formula & space group & case & theory & phonon thermal conductivity (κ_ph) [W/(m K)] & k_L (no isotope scattering) [W/(m K)] & lattice thermal conductivity including grain-boundary scattering (100 nm grains) [W/(m K)] & lattice thermal diffusivity (D_lat) [mm²/s] & C_V per unit volume [MJ/(m³ K)] & heat-capacity-weighted anharmonic phonon linewidth as a percentage of frequency \\
\hline
CuGa3As2Se2 & P-4m2 & at 300 K & DFT-r2SCAN & 11 & 11 & 4.9 & 6.1 & 1.74 & 1.2 \\